Simulation summary

Formula & System & Theory & Remark & Result \\
\hline
the reaction MoO2Br2* + Si(CH3)3* → MoO2Br* + SiBr(CH3)3* on Mo(110) & - & harmonic transition-state theory on rev-vdW-DF2 & this method missed its lab check on barriers; the saddle is only one stage's, and another may be higher; DFT didn't follow the whole path & log10 of the forward rate constant in s⁻¹ (200 °C, per site at unit coverages) -11.2; log10 of the forward rate constant in s⁻¹ (300 °C, per site at unit coverages) -6.8; log10 of the forward rate constant in s⁻¹ (400 °C, per site at unit coverages) -3.6; log10 of the backward rate constant in s⁻¹ (300 °C, per site at unit coverages) 5.5 \\
reaction CH3CO* + O* → CH2CO* + OH* on the Ru(10-15) surface & - & harmonic transition-state theory on RPBE//rev-vdW-DF2 & - & log10 of the forward rate constant in s⁻¹ (200 °C, per site at unit coverages) -2.5; log10 of the forward rate constant in s⁻¹ (300 °C, per site at unit coverages) 0.0; log10 of the forward rate constant in s⁻¹ (400 °C, per site at unit coverages) 1.9; log10 of the backward rate constant in s⁻¹ (300 °C, per site at unit coverages) 3.4 \\
CH3C(ads) → CH3(ads) + C(ads) on Ir(111) & - & harmonic transition-state theory on optB88-vdW//rev-vdW-DF2 & the same calculation in rev-vdW-DF2 missed its lab check on barriers & log10 of the forward rate constant in s⁻¹ (200 °C) -5.6; log10 of the forward rate constant in s⁻¹ (300 °C) -2.3; log10 of the forward rate constant in s⁻¹ (400 °C) 0.1; log10 of the backward rate constant in s⁻¹ (300 °C, per site at unit coverages) 5.0 \\
reaction Al(Me-amd)(CH3)2* → Al(CH3)2* + Me-amd* on Rh(111) & Me-amd: N,N'-dimethylacetamidinate & harmonic transition-state theory on rev-vdW-DF2 & this method missed its lab check on barriers & log10 of the forward rate constant in s⁻¹ (200 °C) 10.3; log10 of the forward rate constant in s⁻¹ (300 °C) 10.9; log10 of the forward rate constant in s⁻¹ (400 °C) 11.3; log10 of the backward rate constant in s⁻¹ (300 °C, per site at unit coverages) 9.4; log10 of the reaction probability per collision from the gas (300 °C) 0.0 \\
reaction Mo(N(CH3)2)3* → Mo(N(CH3)2)2* + N(CH3)2* on Mo/N-terminated β-Mo2N(001) & - & harmonic transition-state theory on r2SCAN+rVV10//rev-vdW-DF2 & the same calculation in rev-vdW-DF2 missed its lab check on barriers; the program warned about an electronic state & log10 of the forward rate constant in s⁻¹ (200 °C) 4.3; log10 of the forward rate constant in s⁻¹ (300 °C) 5.9; log10 of the forward rate constant in s⁻¹ (400 °C) 7.0; log10 of the backward rate constant in s⁻¹ (300 °C, per site at unit coverages) 6.3 \\